DFT results

[CAM-B3LYP] trigonal antimony triiodide, on the r2SCAN+rVV10 structure: computed minimum direct band gap = 4.96 eV; vs experiment: band gap = 2.3 eV
[HISS] K2Sn2S5 (space group C2/c), on the r2SCAN+rVV10 structure: computed minimum direct band gap = 2.99 eV
[DFT (LDA)] Na2Zn3(SeO3)4 (space group C2/c): computed minimum direct band gap = 3.63 eV
[LC-ωPBE] La3CuO2S3 (space group Pnma), on the r2SCAN structure: computed minimum direct band gap = 6.54 eV